When an O atom (bonded to 2 In and 2 Zn at 1.94 to 2.41 Å) in indium zinc oxide (amorphous, 1 In per 2 Zn) (quenched, defect-free, sample ID 4) is calculated with r²SCAN (remark: such values missed their lab check; a learned potential made the glass), the C_Q(¹⁷O) is -2.46 MHz and the asymmetry parameter of the nuclear quadrupole interaction is 0.62. We ran HSE06 on r2SCAN geometries on an O atom (bonded to 1 Ga and 2 Zn; to 1 Ga and 3 Zn without the defect; 2.63 Å from the defect) at an O vacancy with one H 3.4 Å away (charge -1; as H on metal; the missing O was bonded to 2 Ga and 2 Zn; the metals nearest to the vacant site are Zn at 1.3 Å, Zn at 1.6 Å, Ga at 2.3 Å, In at 2.8 Å and Ga at 3.2 Å) in amorphous InGaZnO4 (cooled at 3 K/ps) (remark: such values missed their lab check; a learned potential made the glass; it may ionize in a larger cell; metals trap two of the electrons, and in HSE06 such forms are almost never as stable as charge +1) and found that its C_Q(¹⁷O) is -3.37 MHz. We ran r²SCAN on an O atom (bonded to 3 Ga at 1.84 to 2.00 Å) (the highest in coupling of 3 such) in Ga2O3 in the amorphous state (quenched, defect-free, sample ID 6) (remark: such values missed their lab check; a learned potential made the glass) and found that its C_Q(¹⁷O) is 6.18 MHz and its asymmetry parameter of the nuclear quadrupole interaction is 0.40. We ran LAK on r2SCAN geometries on an O atom (bonded to 3 In and 1 Zn; to 2 In and 1 Zn without the defect; 3.04 Å from the defect) at an O vacancy (charge +2; the missing O was bonded to 3 In; nearest metals In at 2.1 Å, In at 2.5 Å, In at 2.8 Å, Zn at 3.0 Å and Zn at 3.3 Å) in indium zinc oxide (amorphous, 2 In per 1 Zn) (remark: such values missed their lab check; a learned potential made the glass; includes a lasting rearrangement of the glass; the sign means little, as η is near 1) and found that its C_Q(¹⁷O) is 1.85 MHz. When an O atom (bonded to 2 In and 2 Zn; 2.90 Å from the defect) at interstitial H (charge +1; as a hydroxyl; nearest metals In at 2.5 Å, Zn at 2.6 Å, In at 2.6 Å, Zn at 2.7 Å and Zn at 2.8 Å) in amorphous mixed oxide of indium, gallium and zinc in the atomic proportions 2:1:3 is calculated with LAK on r2SCAN geometries (remark: such values missed their lab check; a learned potential made the glass), the C_Q(¹⁷O) is 2.47 MHz. When an O atom (bonded to 3 Ga; 3.02 Å from the defect) at interstitial H (charge -1; as a hydroxyl; nearest metals Ga at 2.4 Å, Ga at 2.6 Å, Zn at 2.7 Å, Ga at 3.0 Å and Ga at 3.2 Å) in gallium zinc oxide (amorphous, 5 Ga per 1 Zn) is calculated with HSE06 on r2SCAN geometries (remark: such values missed their lab check; a learned potential made the glass; metals trap two of the electrons; includes a lasting rearrangement of the glass), the C_Q(¹⁷O) is 3.55 MHz. We ran HSE06 on r2SCAN geometries on an O atom (bonded to 1 Ga and 2 Zn; 1.68 Å from the defect) at interstitial H (charge -1; as a hydroxyl; nearest metals Ga at 2.4 Å, Zn at 2.5 Å, Ga at 2.8 Å, In at 2.8 Å and Zn at 3.0 Å) in amorphous mixed oxide of indium, gallium and zinc in the atomic proportions 1:4:1 (remark: such values missed their lab check; a learned potential made the glass; metals trap two of the electrons, and in HSE06 such forms are almost never as stable as charge +1) and found that its C_Q(¹⁷O) is -2.65 MHz. When an O atom (bonded to 2 In, 1 Ga and 1 Zn; to 1 In, 1 Ga and 1 Zn without the defect; 2.54 Å from the defect) at interstitial H (charge -1; as H on metal; nearest metals Zn at 1.7 Å, Zn at 1.8 Å, In at 3.0 Å, Ga at 3.0 Å and In at 3.2 Å) in amorphous In-Ga-Zn oxide (In:Ga:Zn = 2:1:2) is calculated with r²SCAN (remark: such values missed their lab check; a learned potential made the glass; usually not the lowest form at this charge), the C_Q(¹⁷O) is -3.34 MHz and the asymmetry parameter of the nuclear quadrupole interaction is 0.71. We ran LAK on r2SCAN geometries on an O atom (bonded to 2 In and 2 Zn; 3.86 Å from the defect) at an O vacancy (charge +2; the missing O was bonded to 1 In and 3 Zn; nearest metals Zn at 2.1 Å, Zn at 2.1 Å, In at 2.5 Å, Zn at 2.8 Å and In at 3.3 Å) in indium zinc oxide (amorphous, 1 In per 3 Zn) (remark: such values missed their lab check; a learned potential made the glass) and found that its C_Q(¹⁷O) is 0.88 MHz. We ran HSE06 on r2SCAN geometries on an O atom (bonded to 3 Ga; 3.80 Å from the defect) at an O vacancy with two H 3.9 and 4.1 Å away (charge 0; as two H on metals; the missing O was bonded to 3 Ga; the metals nearest to the vacant site are Ga at 2.1 Å, Ga at 2.1 Å, Ga at 2.8 Å, Ga at 2.9 Å and Ga at 2.9 Å) in indium gallium oxide (amorphous, 1 In per 5 Ga) (remark: such values missed their lab check; a learned potential made the glass; includes a lasting rearrangement of the glass) and found that its C_Q(¹⁷O) is 6.14 MHz. When an O atom (bonded to 2 In and 1 Zn; to 1 In, 1 Ga and 1 Zn without the defect; 2.52 Å from the defect) at an O vacancy with one H 2.7 Å away (charge -1; as H on metal; the missing O was bonded to 1 In, 1 Ga and 1 Zn; the metals nearest to the vacant site are Zn at 1.8 Å, In at 1.8 Å, In at 2.8 Å, In at 2.9 Å and Ga at 3.1 Å) in amorphous In-Ga-Zn oxide (In:Ga:Zn = 4:2:3) is calculated with LAK on r2SCAN geometries (remark: such values missed their lab check; a learned potential made the glass; metals trap two of the electrons, and in HSE06 such forms are almost never as stable as charge +1), the C_Q(¹⁷O) is 1.74 MHz. When an O atom (bonded to 2 Ga and 2 Zn; to 2 Ga and 1 Zn without the defect; 3.18 Å from the defect) at an O vacancy (charge 0; the missing O was bonded to 4 Zn; nearest metals Zn at 1.6 Å, Zn at 1.7 Å, Zn at 1.8 Å, Zn at 1.8 Å and Ga at 3.5 Å) in amorphous mixed oxide of indium, gallium and zinc in the atomic proportions 1:1:4 is calculated with HSE06 on r2SCAN geometries (remark: such values missed their lab check; a learned potential made the glass), the C_Q(¹⁷O) is 4.33 MHz. We ran r²SCAN on an O atom (bonded to 1 In and 2 Ga; 3.58 Å from the defect) at an O vacancy with one H 2.1 Å away (charge -1; as H on metal; the missing O was bonded to 2 In and 1 Ga; the metals nearest to the vacant site are Ga at 1.6 Å, In at 2.0 Å, In at 2.2 Å, In at 3.7 Å and Ga at 3.7 Å) in indium gallium oxide (amorphous, 1 In per 1 Ga) (remark: such values missed their lab check; a learned potential made the glass; it may ionize in a larger cell; metals trap two of the electrons, and in HSE06 such forms are almost never as stable as charge +1) and found that its C_Q(¹⁷O) is 5.18 MHz and its asymmetry parameter of the nuclear quadrupole interaction is 0.31. When an O atom (bonded to 3 In and 1 Zn; 3.00 Å from the defect) at interstitial H (charge -1; as H on metal; nearest metals In at 1.8 Å, In at 1.9 Å, Zn at 2.2 Å, Zn at 3.5 Å and In at 3.5 Å) in indium zinc oxide (amorphous, 5 In per 1 Zn) is calculated with r²SCAN (remark: such values missed their lab check; a learned potential made the glass; usually not the lowest form at this charge; the sign means little, as η is near 1), the C_Q(¹⁷O) is 1.42 MHz and the asymmetry parameter of the nuclear quadrupole interaction is 0.90. We ran r²SCAN on an O atom (bonded to 4 In; 2.72 Å from the defect) at interstitial H (charge -1; as a hydroxyl; nearest metals In at 2.5 Å, In at 2.5 Å, In at 2.8 Å, In at 3.0 Å and In at 3.3 Å) in amorphous In-Ga oxide (In:Ga = 3:1) (remark: such values missed their lab check; a learned potential made the glass; it may ionize in a larger cell; metals trap two of the electrons, and in HSE06 such forms are almost never as stable as charge +1; includes a lasting rearrangement of the glass) and found that its C_Q(¹⁷O) is -1.89 MHz and its asymmetry parameter of the nuclear quadrupole interaction is 0.51. We ran r²SCAN on an O atom (bonded to 2 Ga and 1 Zn at 1.83 to 1.91 Å) in gallium zinc oxide (amorphous, 1 Ga per 1 Zn) (quenched, defect-free, sample ID 8) (remark: such values missed their lab check; a learned potential made the glass) and found that its C_Q(¹⁷O) is 4.37 MHz and its asymmetry parameter of the nuclear quadrupole interaction is 0.46. We ran r²SCAN on an O atom (bonded to 2 Ga and 1 Zn at 1.84 to 1.98 Å) in amorphous mixed oxide of indium, gallium and zinc in the atomic proportions 1:3:2 (quenched, defect-free, sample ID 8) (remark: such values missed their lab check; a learned potential made the glass) and found that its C_Q(¹⁷O) is 5.65 MHz and its asymmetry parameter of the nuclear quadrupole interaction is 0.59. We ran HSE06 on r2SCAN geometries on an O atom (bonded to 3 In and 1 Ga; to 2 In and 1 Ga without the defect; 2.78 Å from the defect) at an O vacancy holding one H (charge -1; as H on metal; the missing O was bonded to 2 In, 1 Ga and 1 Zn; nearest metals Ga at 1.6 Å, In at 2.1 Å, In at 2.2 Å, Zn at 2.9 Å and Zn at 3.0 Å) in amorphous In-Ga-Zn oxide (In:Ga:Zn = 3:2:1) (remark: such values missed their lab check; a learned potential made the glass; it may ionize in a larger cell; metals trap two of the electrons, and in HSE06 such forms are almost never as stable as charge +1; the sign means little, as η is near 1) and found that its C_Q(¹⁷O) is -1.92 MHz. When an O atom (bonded to 1 In and 2 Ga at 1.85 to 2.09 Å) in indium gallium oxide (amorphous, 1 In per 2 Ga) (quenched, defect-free, sample ID 7) is calculated with HSE06 on r2SCAN geometries (remark: such values missed their lab check; a learned potential made the glass), the C_Q(¹⁷O) is 6.42 MHz. When an O atom (bonded to 4 Zn; 3.07 Å from the defect) at an O vacancy (charge 0; the missing O was bonded to 4 Zn; nearest metals Zn at 1.6 Å, Zn at 1.7 Å, Zn at 1.8 Å, Zn at 2.5 Å and In at 3.0 Å) in indium zinc oxide (amorphous, 1 In per 5 Zn) is calculated with HSE06 on r2SCAN geometries (remark: such values missed their lab check; a learned potential made the glass; it may ionize in a larger cell), the C_Q(¹⁷O) is 4.20 MHz. When an O atom (bonded to 1 In, 1 Ga and 2 Zn; 3.09 Å from the defect) at an O vacancy (charge 0; the missing O was bonded to 2 In and 2 Zn; nearest metals Zn at 1.6 Å, In at 1.9 Å, In at 2.4 Å, Zn at 2.6 Å and Ga at 3.3 Å) in amorphous mixed oxide of indium, gallium and zinc in the atomic proportions 1:1:2 is calculated with HSE06 on r2SCAN geometries (remark: such values missed their lab check; a learned potential made the glass), the C_Q(¹⁷O) is -1.93 MHz. When an O atom (bonded to 1 Ga and 3 Zn at 1.85 to 2.12 Å) in amorphous Ga-Zn oxide (Ga:Zn = 1:2) (defect-free, quenched sample 6) is calculated with HSE06 on r2SCAN geometries (remark: such values missed their lab check; a learned potential made the glass), the C_Q(¹⁷O) is 3.24 MHz. We ran HSE06 on r2SCAN geometries on an O atom (bonded to 1 Ga and 3 Zn; to 1 Ga and 2 Zn without the defect; 3.02 Å from the defect) at interstitial H (charge -1; as a hydroxyl; nearest metals Zn at 2.3 Å, Zn at 2.4 Å, Zn at 2.6 Å, Ga at 2.8 Å and Ga at 3.5 Å) in amorphous mixed oxide of indium, gallium and zinc in the atomic proportions 1:2:1 (remark: such values missed their lab check; a learned potential made the glass; metals trap two of the electrons, and in HSE06 such forms are almost never as stable as charge +1; includes a lasting rearrangement of the glass) and found that its C_Q(¹⁷O) is 2.90 MHz. We ran HSE06 on r2SCAN geometries on an O atom (bonded to 2 In and 2 Ga at 1.90 to 2.62 Å) in amorphous mixed oxide of indium, gallium and zinc in the atomic proportions 3:1:1 (quenched, defect-free, sample ID 7) (remark: such values missed their lab check; a learned potential made the glass) and found that its C_Q(¹⁷O) is 4.93 MHz. When an O atom (bonded to 1 Ga and 3 Zn; 3.04 Å from the defect) at an O vacancy (charge +2; the missing O was bonded to 4 Zn; nearest metals Zn at 1.9 Å, Zn at 2.0 Å, Zn at 2.3 Å, Zn at 2.4 Å and Ga at 2.9 Å) in amorphous Ga-Zn oxide (Ga:Zn = 1:5) is calculated with LAK on r2SCAN geometries (remark: such values missed their lab check; a learned potential made the glass), the C_Q(¹⁷O) is 3.28 MHz. We ran HSE06 on r2SCAN geometries on an O atom (bonded to 3 In and 1 Ga; 2.91 Å from the defect) at interstitial H (charge -1; as H on metal; nearest metals Ga at 1.7 Å, In at 1.9 Å, Ga at 3.0 Å, In at 3.2 Å and In at 3.4 Å) in indium gallium oxide (amorphous, 2 In per 1 Ga) (remark: such values missed their lab check; a learned potential made the glass; the structure isn't a minimum in HSE06; usually not the lowest form at this charge) and found that its C_Q(¹⁷O) is -1.89 MHz. We ran r²SCAN on an O atom (bonded to 1 In, 1 Ga and 1 Zn; to 2 In, 1 Ga and 1 Zn without the defect; 3.07 Å from the defect) at interstitial H (charge +1; as a hydroxyl; nearest metals Zn at 2.5 Å, In at 2.6 Å, Zn at 2.7 Å, Ga at 2.9 Å and Zn at 2.9 Å) in amorphous In-Ga-Zn oxide (In:Ga:Zn = 2:1:1) (remark: such values missed their lab check; a learned potential made the glass; includes a lasting rearrangement of the glass) and found that its C_Q(¹⁷O) is 4.20 MHz and its asymmetry parameter of the nuclear quadrupole interaction is 0.47. We ran r²SCAN on an O atom (bonded to 1 In, 2 Ga and 1 Zn; 3.40 Å from the defect) at interstitial H (charge +1; as a hydroxyl; nearest metals Ga at 2.6 Å, Ga at 2.6 Å, In at 2.7 Å, Zn at 2.8 Å and Ga at 2.8 Å) in amorphous mixed oxide of indium, gallium and zinc in the atomic proportions 2:3:1 (remark: such values missed their lab check; a learned potential made the glass; includes a lasting rearrangement of the glass) and found that its C_Q(¹⁷O) is 2.23 MHz and its asymmetry parameter of the nuclear quadrupole interaction is 0.77. We ran LAK on r2SCAN geometries on an O atom (bonded to 2 Ga and 2 Zn; 2.86 Å from the defect) at interstitial H (charge -1; as H on metal; nearest metals Ga at 1.5 Å, Zn at 2.4 Å, Ga at 2.5 Å, Ga at 2.9 Å and Ga at 3.3 Å) in gallium zinc oxide (amorphous, 2 Ga per 1 Zn) (remark: such values missed their lab check; a learned potential made the glass; usually not the lowest form at this charge) and found that its C_Q(¹⁷O) is 2.07 MHz.